Simulation summary

bare β-Si3N4(10-10), C atom (bonded to 3 H and Si; C-Si 1.84 Å; one of 2 alike) of intact adsorbed SiMe3(NMe2), coverage 0.76 per nm² by HSE06 ΔSCF on r²SCAN+rVV10 geometries (remark: its lab check passed, but had no case like this; a bond of the surface opens) -> core-level C 1s binding energy (from the vacuum level of the adsorbate-free surface, calibrated to one measured line) 289.96 eV
Se-doped InSb (F-43m, 4.5×10²⁰ cm⁻³, 3.12% of Sb sites substituted), periodic doping, neutral charge state, lattice vectors held at pristine r2SCAN+rVV10 values, SOC off by TASK on r²SCAN geometries (remark: the same calculation in HSE06 missed its lab check) -> rise of the absorption edge (undoped host with as many electrons in rigid bands) 1.089 eV, optical effective mass (undoped host with as many electrons in rigid bands) 0.192 m_e, unscreened plasma energy (undoped host with as many electrons in rigid bands) 1.80 eV
surface reaction Pt(CH₂CHCH₂)₂_ads → Pt(CH₂CHCH₂)_ads + CH₂CHCH₂_ads over Pt(111) by optB88-vdW//rev-vdW-DF2 (remark: this method puts whole depositions too far uphill) -> reaction energy (each species adsorbed separately) -0.21 eV
protonolysis reaction W(CH₃)₅(OH)(g) + H₂O(g) → W(CH₃)₄(OH)₂(g) + CH₄(g) by PW6B95-D3(BJ)//ωB97X-D3(BJ) (remark: the same calculation in ωB97M-V missed its lab check on activation energies) -> activation enthalpy at 298 K (from separated reactants, singlet path) 41.7 kJ/mol